1. Ti2Rh8Zn3InGa2 in I4/mmm: SG4 (remark: doubtful: it includes the strain energy of another functional's geometry) energy of mixing from TiRh4Zn2Ga and TiRh4In2Ga in the P4/mmm structure 5.206 meV/atom